With r2SCAN+D3(BJ)-ATM, we obtain for NaBaSeF (P4/nmm) an electron band mass of 0.36 m_0. Calculations on sodium indium chloride (NaIn2Cl3) (Immm) with LDA yield an electron band mass of 0.42 m_0.